TaNbW2Se8 in Pmm2, neutral O interstitial, 24-atom cell, from the pure elements by rSCAN (remark: doubtful: it includes the strain energy of another functional's geometry) => formation energy -1.06 eV
cubic perovskite SnPbO3, neutral Vac(Pb), vs. pure elements, 40 atoms/cell by LAK => formation energy 5.23 eV
FeTeSe in Pmn21, orthorhombic, neutral Vac(Fe), vs. pure elements, 24 atoms/cell by MS2 (remark: doubtful: it includes the strain energy of another functional's geometry) => formation energy 2.10 eV
RuPdSi4 in R-3m, neutral Ru vacancy, 24-atom cell, from the pure elements by PET-OMat-S (machine-learned potential) => formation energy 1.75 eV